First-principles data

1. In2Zn3N4 (space group C222_1): r2SCAN meta-GGA ρ 6.60 g/cm3, ΔE vs. competing phases 92 meV per atom, cohesive energy per atom 3.12 eV atom⁻¹, total DOS at the Fermi energy 0.00 per eV per atom